DFT results

CH<sub>3</sub>CH(CH<sub>3</sub>)OH* → CH<sub>3</sub>CH(CH<sub>2</sub>)OH* + H* on Ru(0001) precovered with 2.9 tmm nm⁻², 1.02 nm² cell, tmm: trimethylenemethane by RPBE//rev-vdW-DF2 (remark: it binds differently on the clean surface) -> transition-state energy relative to that on the clean surface, both referenced to the gas phase 2.02 eV